formula & system & theory & remark & isotropic ⁶⁷Zn hyperfine coupling [MHz] & principal ⁶⁷Zn hyperfine value (smallest in size) [MHz] & principal ⁶⁷Zn hyperfine value (middle in size) [MHz] & principal ⁶⁷Zn hyperfine value (largest in size) [MHz] \\
\hline
non-crystalline Ga-Zn oxide of metal composition Ga:Zn = 1:1 & Zn atom (neighbours O at 1.92, 2.09 and 2.27 Å; nearest metal Zn at 2.65 Å; 3.43 Å from the defect) with the most spin in its sphere at an O vacancy holding one H (charge 0; as H on metal; the missing O was bonded to 2 Ga and 1 Zn; nearest metals Ga at 1.9 Å, Ga at 2.0 Å, Zn at 3.4 Å, Ga at 3.7 Å and Ga at 3.7 Å) & r²SCAN & not checked against measurements; a learned potential made the glass; the isotropic part lacks core polarization; this form is never the stable one in HSE06 & 721 & 710 & 711 & 743 \\
amorphous phase of In-Ga-Zn-O with 5:1:6 cation stoichiometry & Zn atom (neighbours O at 1.94, 1.99 and 2.02 Å; H at 1.58 Å; nearest metal In at 2.95 Å; 1.58 Å from the defect) at an O vacancy holding one H (charge 0; as H on metal; the missing O was bonded to 2 In and 2 Zn; nearest metals In at 1.7 Å, In at 2.1 Å, Zn at 2.5 Å, Zn at 2.7 Å and Zn at 2.9 Å) & r²SCAN & not checked against measurements; a learned potential made the glass; it may ionize in a larger cell; the isotropic part lacks core polarization; this form is never the stable one in HSE06 & 67.9 & 65.0 & 65.2 & 73.7 \\
amorphous In-Ga-Zn oxide (In:Ga:Zn = 1:3:6) & Zn atom (neighbours O at 1.88, 1.93 and 1.98 Å; nearest metal Ga at 2.66 Å; 4.66 Å from the defect) with the most spin in its sphere at an O vacancy holding one H (charge 0; as H on metal; the missing O was bonded to 2 Ga and 1 Zn; nearest metals Ga at 1.7 Å, Zn at 2.0 Å, Ga at 2.3 Å, Zn at 3.2 Å and Ga at 3.3 Å) & LAK on r2SCAN geometries & not checked against measurements; a learned potential made the glass; the isotropic part lacks core polarization; this form is never the stable one in HSE06 & 310 & 296 & 297 & 339 \\
non-crystalline In-Zn oxide of metal composition In:Zn = 1:5 & Zn atom (neighbours O at 1.91, 1.94, 1.98 and 2.00 Å; nearest metal Zn at 2.87 Å; 5.08 Å from the defect) at an O vacancy with one H 2.0 Å away (charge 0; as H on metal; the missing O was bonded to 4 Zn; the metals nearest to the vacant site are Zn at 1.9 Å, Zn at 1.9 Å, Zn at 2.3 Å, Zn at 2.4 Å and Zn at 3.4 Å) & LAK on r2SCAN geometries & not checked against measurements; a learned potential made the glass; it may ionize in a larger cell; the isotropic part lacks core polarization; this form is never the stable one in HSE06 & 19.5 & 17.9 & 18.5 & 22.0 \\
amorphous phase of In-Ga-Zn-O with 1:4:1 cation stoichiometry & Zn atom (neighbours O at 1.95, 1.97, 2.03 and 2.07 Å; nearest metal Zn at 2.93 Å; 5.41 Å from the defect) at an O vacancy holding one H (charge 0; as H on metal; the missing O was bonded to 1 In and 2 Ga; nearest metals Ga at 1.7 Å, In at 2.2 Å, Ga at 2.9 Å, Ga at 3.2 Å and Ga at 3.6 Å) & r²SCAN & not checked against measurements; a learned potential made the glass; it may ionize in a larger cell; the isotropic part lacks core polarization; this form is never the stable one in HSE06 & 28.2 & 25.7 & 27.0 & 32.0 \\
amorphous phase of In-Ga-Zn-O with 1:1:2 cation stoichiometry & Zn atom (neighbours O at 1.91, 2.01 and 2.06 Å; H at 1.63 Å; nearest metal Zn at 2.78 Å; 1.63 Å from the defect) at an O vacancy holding one H (charge 0; as H on metal; the missing O was bonded to 1 In and 2 Zn; nearest metals Zn at 1.7 Å, Zn at 2.0 Å, In at 2.3 Å, Zn at 3.0 Å and Zn at 3.1 Å) & r²SCAN & not checked against measurements; a learned potential made the glass; the isotropic part lacks core polarization; this form is never the stable one in HSE06 & 15.9 & 14.9 & 15.0 & 18.0 \\